Crystal, Theory, Work of adhesion on sapphire(0001) (r2SCAN) [J/m²], γ_int with α-Al₂O₃(0001) (r2SCAN) [J/m²], Wetting ratio on sapphire(0001) (r2SCAN)
B20 TcSi, DFT-r2SCAN, 0.96, 3.46, 0.19